r²SCAN+rVV10 run on a-Al2O3 with 7.2 F/nm², ligand transfer F* + SiCl2(CH3)2 → Cl* + SiFCl(CH3)2, which hands Cl to a top Al atom (originally bonded to 2 O and 2 F), 1.11 nm² cell (remark: one patch of a glass that a learned potential made; the surface is metastable, as it has a lower form) finished: length of the new Cl-Al bond in the product = 2.08 Å
r²SCAN+rVV10 run on α-AlF3(01-12) + 1 AlF3, ligand transfer F* + SiHCl(CH3)2 → Cl* + SiHF(CH3)2, which hands Cl to the added Al atom (originally bonded to 5 F), 1.92 nm² cell finished: length of the new Cl-Al bond in the product = 2.36 Å